Calculated properties

Crystal, Case, Method, Remark, log10 k_des (s⁻¹) at 200 °C, log10 k_des (s⁻¹) at 300 °C, log10 k_des (s⁻¹) at 400 °C
Al(EtCp) adsorbed on Al-terminated RuAl(100), -, detailed balance with unit sticking on r2SCAN+rVV10//rev-vdW-DF2, the same calculation in rev-vdW-DF2 missed its lab check on binding energies, 4.8, 7.0, 8.6
SiH3I on Si-terminated CoSi2(111), -, detailed balance with unit sticking on optB88-vdW//rev-vdW-DF2, the same calculation in rev-vdW-DF2 missed its lab check on binding energies, 11.2, 11.8, 12.3
cyclo[C(CH2CH3)CH2CH2CH2CH2CH] adsorbed on Ru(10-11), -, detailed balance with unit sticking on optB88-vdW//rev-vdW-DF2, the same calculation in rev-vdW-DF2 missed its lab check on binding energies, 1.3, 4.2, 6.2
adsorbed NH3 on Mo(110), -, detailed balance with unit sticking on rev-vdW-DF2, this method missed its lab check on binding energies, 4.3, 6.2, 7.5
Ir(C2H4)2Cp adsorbed on Al/Ir-terminated IrAl(110), -, detailed balance with unit sticking on optB88-vdW//rev-vdW-DF2, the same calculation in rev-vdW-DF2 missed its lab check on binding energies, 10.5, 11.7, 12.4
adsorbed AlF on W(110), -, detailed balance with unit sticking on r2SCAN+rVV10//rev-vdW-DF2, the same calculation in rev-vdW-DF2 missed its lab check on binding energies, -17.8, -12.1, -8.0
"CH2CHCCH/MoSi2(10-11) (hexagonal phase, Si termination)", -, detailed balance with unit sticking on r2SCAN+rVV10//rev-vdW-DF2, the same calculation in rev-vdW-DF2 missed its lab check on binding energies, -21.6, -14.3, -9.2
CH3CH(CH3)CH3 adsorbed on Al/Ni-terminated NiAl(110), -, detailed balance with unit sticking on optB88-vdW//rev-vdW-DF2, the same calculation in rev-vdW-DF2 missed its lab check on binding energies, 10.8, 11.5, 12.0
cyclo-CH2CH2CH2CH2CH2CH2CHCH adsorption structure on Rh(111), -, detailed balance with unit sticking on rev-vdW-DF2, this method missed its lab check on binding energies, 0.2, 3.3, 5.4
HF* on Si/Ti-terminated Ti5Si3(0001), -, detailed balance with unit sticking on r2SCAN+rVV10//rev-vdW-DF2, "the same calculation in rev-vdW-DF2 missed its lab check on binding energies; run without spin, with rev-vdW-DF2's change with spin added; the program warned about an electronic state", 8.2, 9.3, 10.1
AlH2Cp adsorbed on Al/Sc-terminated Al3Sc(111), -, detailed balance with unit sticking on RPBE//rev-vdW-DF2, "the same calculation in rev-vdW-DF2 missed its lab check on binding energies; some starts fell apart, so it may be short-lived", 10.3, 11.6, 12.4
SiH3N(CH3)2(ads) on IrSi(011) (b < a < c setting) with outermost Si layer, -, detailed balance with unit sticking on r2SCAN+rVV10//rev-vdW-DF2, "the same calculation in rev-vdW-DF2 missed its lab check on binding energies; a pose with a barely broken bond is lower; some starts fell apart, so it may be short-lived", 0.1, 3.2, 5.3
CH3CH2CH2CH3* on Ni/Si-terminated NiSi(111), -, detailed balance with unit sticking on optB88-vdW//rev-vdW-DF2, the same calculation in rev-vdW-DF2 missed its lab check on binding energies, 10.3, 11.1, 11.7
Ru(chd)(CO)3 adsorbed on Ru/Si-terminated CsCl-type RuSi(110), "chd: 1,3-cyclohexadiene", detailed balance with unit sticking on r2SCAN+rVV10//rev-vdW-DF2, the same calculation in rev-vdW-DF2 missed its lab check on binding energies, 9.8, 11.2, 12.0
Hacac* on Ir(111), Hacac: acetylacetone (enol), detailed balance with unit sticking on rev-vdW-DF2, this method missed its lab check on binding energies, 3.9, 6.5, 8.3
adsorbed CH2CNH on Cu(111), -, detailed balance with unit sticking on rev-vdW-DF2, this method missed its lab check on binding energies, 10.3, 11.6, 12.5
CH4 adsorbed on Co(0001), -, detailed balance with unit sticking on optB88-vdW//rev-vdW-DF2, the same calculation in rev-vdW-DF2 missed its lab check on binding energies, 11.0, 11.1, 11.2
CH3CHCH2 adsorbed on Al/Co-terminated CoAl(110), -, detailed balance with unit sticking on rev-vdW-DF2, this method missed its lab check on binding energies, 3.3, 5.8, 7.6
CH3Cl on Ni-terminated delta-Ni2Si(100) (axes b < a < c), -, detailed balance with unit sticking on rev-vdW-DF2, this method missed its lab check on binding energies, 7.5, 8.7, 9.6
SiH2Br2 on the silicon-terminated (021) surface of C49-phase TiSi2 (lattice parameters a < c < b), -, detailed balance with unit sticking on r2SCAN+rVV10//rev-vdW-DF2, "the same calculation in rev-vdW-DF2 missed its lab check on binding energies; some starts fell apart, so it may be short-lived", 12.8, 13.3, 13.6
AlH3(N(CH3)3)* on Al-terminated Al3Ti(110), -, detailed balance with unit sticking on r2SCAN+rVV10//rev-vdW-DF2, the same calculation in rev-vdW-DF2 missed its lab check on binding energies, 0.4, 3.4, 5.5
Pt(acac)2 adsorbed on Si-terminated PtSi(011) (axes b < a < c), acac: acetylacetonate, detailed balance with unit sticking on rev-vdW-DF2, this method missed its lab check on binding energies, -4.2, -0.4, 2.3
I adatom on the Si-terminated (110) surface of Mo3Si, -, detailed balance with unit sticking on r2SCAN+rVV10//rev-vdW-DF2, the same calculation in rev-vdW-DF2 missed its lab check on binding energies, -12.9, -8.3, -5.0
AlClF2 adsorbed on Al-terminated Al3Ta(110), -, detailed balance with unit sticking on rev-vdW-DF2, this method missed its lab check on binding energies, -8.0, -3.6, -0.6